the gas-phase dissociation PdBr2⁺ (rearranged) → PdBr + Br⁺ by ωB97M-V//ωB97X-D3(BJ) (remark: not checked against measurements) → 0 K dissociation energy 4.21 eV
gas-phase dissociation AuMe(CO)⁻ → AuMe⁻ + CO by ωB97M-V//ωB97X-D3(BJ) (remark: not checked against measurements) → 0 K dissociation energy 0.98 eV
gas-phase dissociation 1,4-C6H4F2⁺ → C6H4F⁺ (SMILES Fc1cc[c]cc1) + F, parent molecule: 1,4-difluorobenzene by ωB97M-V//ωB97X-D3(BJ) (remark: not checked against measurements) → 0 K dissociation energy 4.99 eV
gas-phase dissociation MoCpBr⁻ → MoBr⁻ + Cp by ωB97M-V//ωB97X-D3(BJ) (remark: not checked against measurements) → 0 K dissociation energy 3.54 eV
gas-phase dissociation HfCl2(NEt2)⁻ → HfCl(NEt2)⁻ + Cl by ωB97M-V//ωB97X-D3(BJ) (remark: not checked against measurements) → 0 K dissociation energy 5.49 eV
breakup of the loosely bound anionic complex CH2ClBr⁻ into free Br⁻ and neutral CH2Cl in vacuum by ωB97M-V//ωB97X-D3(BJ) (remark: not checked against measurements) → 0 K dissociation energy 0.32 eV
gas-phase dissociation tBuOH⁺ → tBu + OH⁺, parent molecule: tert-butanol by ωB97M-V//ωB97X-D3(BJ) (remark: not checked against measurements) → 0 K dissociation energy 7.41 eV
CrO2Cl⁺ → CrO2⁺ + Cl (gas phase) by ωB97M-V//ωB97X-D3(BJ) (remark: not checked against measurements; the double hybrid and the other functionals disagree; unsure, as CCSD(T) disagrees) → 0 K dissociation energy 2.52 eV
Fe(C4H6)(CO)3⁺ → CO⁺ + Fe(C4H6)(CO)2 (gas phase), ligand: butadiene by ωB97M-V//ωB97X-D3(BJ) (remark: not checked against measurements; the double hybrid and the other functionals disagree; a ground state's spin is unsure) → 0 K dissociation energy 8.46 eV
the gas-phase dissociation B(vinyl)2⁻ → B(vinyl)⁻ + C2H3 by ωB97M-V//ωB97X-D3(BJ) (remark: not checked against measurements) → 0 K dissociation energy 3.95 eV
the gas-phase dissociation IrCp(CO)(PH3)⁻ → Ir(CO)(PH3) + Cp⁻ by ωB97M-V//ωB97X-D3(BJ) (remark: not checked against measurements; the ion is at best metastable; a dipole-bound anion wouldn't show in this basis) → 0 K dissociation energy 1.83 eV
gas-phase dissociation InMe3(SMe2)⁻ (in loosely held pieces) → InMe3⁻ + Me2S by ωB97M-V//ωB97X-D3(BJ) (remark: not checked against measurements; the ion is at best metastable; a dipole-bound anion wouldn't show in this basis) → 0 K dissociation energy 0.25 eV
gas-phase reaction ZrHCl2⁻ → ZrHCl + Cl⁻ by ωB97M-V//ωB97X-D3(BJ) (remark: not checked against measurements; a ground state's spin is unsure) → 0 K dissociation energy 3.06 eV
gas-phase dissociation AlMe2(OH2)⁺ → AlMe2 + H2O⁺ by ωB97M-V//ωB97X-D3(BJ) (remark: not checked against measurements) → 0 K dissociation energy 8.18 eV
gas-phase dissociation SiF2(NMe2)⁻ → SiF2 + NMe2⁻ by ωB97M-V//ωB97X-D3(BJ) (remark: not checked against measurements) → 0 K dissociation energy 3.27 eV
the gas-phase dissociation CHF2CF2CH2F⁺ → CHF2CF2 + CH2F⁺, parent molecule: 1,1,2,2,3-pentafluoropropane by ωB97M-V//ωB97X-D3(BJ) (remark: not checked against measurements) → 0 K dissociation energy 1.80 eV
CCl2BrI⁺ → CCl2Br⁺ + I (gas phase) by ωB97M-V//ωB97X-D3(BJ) (remark: not checked against measurements; the ion is at best metastable) → 0 K dissociation energy -0.11 eV
gas-phase dissociation WO(NMe2)⁻ → WO + NMe2⁻ by ωB97M-V//ωB97X-D3(BJ) (remark: not checked against measurements; a ground state's spin is unsure) → 0 K dissociation energy 4.20 eV
gas-phase dissociation AlMe2(NH3)⁻ → AlMe(NH3) + CH3⁻ by ωB97M-V//ωB97X-D3(BJ) (remark: not checked against measurements) → 0 K dissociation energy 2.45 eV
gas-phase fragmentation of precursor ion ZnCl(OCH2CF3)⁺ to product ion ZnCl⁺ and neutral OCH2CF3 by ωB97M-V//ωB97X-D3(BJ) (remark: not checked against measurements) → 0 K dissociation energy 2.34 eV
breakup of the free negative ion IrI⁻ into atomic iridium and I⁻ by ωB97M-V//ωB97X-D3(BJ) (remark: not checked against measurements; a ground state's spin is unsure) → 0 K dissociation energy 1.52 eV
the gas-phase dissociation SiHClI2⁻ → SiHClI⁻ + I by ωB97M-V//ωB97X-D3(BJ) (remark: not checked against measurements) → 0 K dissociation energy 1.63 eV
gas-phase fragmentation of precursor ion SiCl2(NH2)2⁺ to product ion SiCl2(NH2)⁺ and neutral NH2 by ωB97M-V//ωB97X-D3(BJ) (remark: not checked against measurements) → 0 K dissociation energy 2.25 eV
the gas-phase dissociation 4-MeOC6H4NH2⁻ (in loosely held pieces) → C7H7O (SMILES COc1cc[c]cc1) + NH2⁻, parent molecule: 4-methoxyaniline by ωB97M-V//ωB97X-D3(BJ) (remark: not checked against measurements; the ion is at best metastable) → 0 K dissociation energy 3.22 eV